Calculated properties

amorphous mixed oxide of indium, gallium and zinc in the atomic proportions 10:1:1, In atom (bonded to 5 O at 2.06 to 2.31 Å), pristine structure from quench run 7 / r2SCAN with semicore states (remark: such values missed their lab check, which had only other elements; a learned potential made the glass; the sign means little, as η is near 1) / ¹¹⁵In NMR quadrupolar coupling parameter C_Q 134 MHz